First-principles data

Ge vacancy defect near the (001) Ge/Al<sub>2</sub>O<sub>3</sub> interface, 0.6 Å into the Ge from interface 1, the upper (001) face of Ge against Al2O3, at a site bonded to 2 Ge + 2 O, Fermi level at the VBM of Ge, against Ge; r2SCAN (remark: one site in one model; includes a wider rearrangement of the stack; not converged with the cell's size; not checked against measurements); ΔH<sub>f</sub> (q = -2): 1.68 eV